Task: estimate the GGA-PBEsol result for a neutral Fe vacancy in Heusler FeCo2Ge (Fm-3m) (32-atom cell, from the pure elements).
Answer: formation enthalpy 0.2 eV

Task: estimate the GGA-PBEsol result for a (001)-cut slab of AlN (aluminum nitride) (about 10 Å thick, with B for the outermost Al).
Answer: electron work function 7.1 eV

Q: What does HSE06@PBE give for the (010) monoclinic MgCd$_3$S$_2$Se$_2$ surface (#8) (6.3 Å film)?
A: The theoretical electronic band gap is 2.8 eV.

Q: What does MACE-MPA-0 (machine-learned potential) give for tetragonal Rb$_2$TeBrCl$_5$ (#107)?
A: The ΔE$_f$ is -1.4 eV atom⁻¹.

Task: estimate the r2SCAN+D3(BJ)-ATM result for rhombohedral ScTi$_3$N$_4$ (#166).
Answer: ΔE$_f$ -2.1 eV atom⁻¹

Q: What does GGA-PBEsol give for trigonal Co$_2$Cu (#164)?
A: The lattice parameter along the a axis is 2.463 Å and the c lattice constant is 6.104 Å.

Q: What does GGA-PBEsol give for tetragonal CoPdPt$_2$Ge$_2$Si$_2$ (#107)?
A: The volume is 14 Å³/atom.

Task: estimate the LDA result for $\mathrm{Sc_{Ti}}$ in hexagonal TiMoS$_2$Se$_2$ (#187) (1 in 4) (remark: doubtful: it includes the strain energy of another functional's geometry).
Answer: ΔE$_{sub}$ -0.1 eV

Task: estimate the LDA result for InGa2AlO6 (P1).
Answer: volume 11 Å³/atom

Task: estimate the PW91 result for a (010)-cut slab of ZrSiN$_2$F$_2$ (about 7 Å thick (on the ordered crystal's own axes), with Br for the outermost F).
Answer: CBM depth below vacuum 3.0 eV

Task: estimate the GGA-PBE result for rhombohedral ordered K$_2$Se$_{0.5}$Te$_{0.5}$ (#166).
Answer: theoretical lowest direct bandgap 2.104 eV

Task: estimate the BLYP result for the (100) orthorhombic PdNi$_2$ surface (#71) (5.3 Å film).
Answer: electron work function 4.0 eV

Task: estimate the GGA-PBE result for the (11-20) rhombohedral ordered MgS$_{0.6}$Se$_{0.4}$ surface (#160) (8.2 Å film).
Answer: E$_{surf}$ 0.5 J m-2

Task: estimate the SevenNet-l3i5+D3(BJ) (machine-learned potential) result for chalcopyrite silver gallium selenide.
Answer: ΔE$_f$ -0.4 eV atom⁻¹
Experiment gives AgGaSe2 (I-42d) a formation enthalpy of -239.4 kJ/mol (298 K, EMF).

Q: What does r²SCAN give for hexagonal TaWTe$_4$ (#187)?
A: The N(E) within ~0.4 eV of E$_F$ is 0.411 states/eV per atom.

Q: What does GGA-PBE give for $\mathrm{V_{Si}}$ (q = 0) in tetragonal Zn$_2$SiO$_4$ (zinc silicate) (#122) (28-atom cell)?
A: The net spin magnetization integrated over the cell is 4 μ_B and the largest on-site spin moment is 0.840 μ_B.

Task: estimate the PBE+D3(BJ) result for a sheet of ScAgP2S6 (P-31c) (2 layers).
Answer: CBM depth below vacuum 4.2 eV

Q: What does PET-OMat-S+D3(BJ) (machine-learned potential) give for a neutral Mo vacancy in MoWSe4 (P-6m2) (24-atom cell, from the pure elements)?
A: The formation enthalpy is 4.9 eV.

Task: estimate the GGA-PBE result for $\mathrm{Ge_{Sb}}$ (site 2 of 5) in monoclinic In$_2$Ga$_4$PSb$_5$ (#6) (1 in 10).
Answer: ΔE$_{sub}$ 0.4 eV

Q: What does PBE+D3(BJ) give for a free-standing 2D crystal of 2H-WSSe (3 layers)?
A: The mean nearest-neighbour distance is 2.453 Å, the distance between the outermost atomic planes is 15.75 Å and the mean interlayer d-spacing is 6.243 Å.

Q: What does r²SCAN give for the (100) tetragonal Y$_2$Pd$_2$Pb surface (#127) (7.7 Å film) (remark: doubtful)?
A: The N(E) within ~0.2 eV of E$_F$ is 0.616 states/eV per atom.

Q: What does GGA-PBE give for the (001) cubic ruthenium ditelluride surface (9.7 Å film)?
A: The ionization potential (IP) is 4.8 eV.

Q: What does HSE06@PBE give for the (110) tetragonal LiAgF$_2$ surface (#122) (7.3 Å film)?
A: The theoretical lowest direct bandgap is 3.794 eV.

Q: What does PET-MAD-S 1.6 (machine-learned potential) give for orthorhombic ordered GaP$_{0.4}$Sb$_{0.6}$ (#44)?
A: The arithmetic mean of the Voigt and Reuss shear moduli is 36.90 GPa, the Young's modulus E in the Hill approximation is 91.39 GPa, the Γ-point frequency of the computational cell's topmost phonon branch is 354.1 1/cm, the ν (Hill average) is 0.238, the estimated Vickers hardness (empirical correlation) is 5.572 GPa and the aggregate compressional wave velocity V$_P$ is 4.572 km/s.

Task: estimate the PBE+D3(BJ) result for a free-standing 2D crystal of hexagonal ReSTe (#186) (1 layer).
Answer: mean nearest-neighbour distance 2.506 Å, distance between the outermost atomic planes 3.571 Å and lattice parameter along the a axis 3.201 Å

Task: estimate the r2SCAN+rVV10 result for a sheet of MoReS3Se (Pm) (3 layers).
Answer: theoretical electronic band gap 0.0 eV

Q: What does GGA-PBE give for the (11-20) hexagonal NiPt surface (#187) (5.4 Å film)?
A: The mean nearest-neighbour distance is 2.494 Å, the z$_{max}$ − z$_{min}$ of the slab's atomic positions is 4.038 Å and the minimum atomic pair distance r$_{min}$ is 2.443 Å.

Task: estimate the HSE06@PBE result for the (100) tetragonal CdZn$_2$S$_3$ surface (#119) (5.9 Å film).
Answer: ionization potential (IP) 6.6 eV

Q: What does PBE+D3(BJ) give for Ge substituting for Sb in BiSbSeTe2 (R3m) (1 in 7)?
A: The theoretical gap between the highest occupied and lowest unoccupied levels is 0.000 eV.

Task: estimate the r²SCAN result for $\mathrm{W_{Na}}$ in ferroelectric sodium nitrite (1 in 8).
Answer: net spin magnetization integrated over the cell 1 μ_B and largest on-site spin moment 0.125 μ_B

Q: What does r²SCAN give for Zn substituting for Cu in YCu2Er (Fm-3m) (1 in 16) (remark: doubtful)?
A: The N(E) within ~0.4 eV of E$_F$ is 0.923 states/eV per atom and the net spin magnetization integrated over the cell is 22.52 μ_B.

Task: estimate the PET-OMAD-S (machine-learned potential) result for the (11-20) rhombohedral PbSi$_7$ surface (#160) (9.9 Å film).
Answer: E$_{surf}$ 1.1 J m-2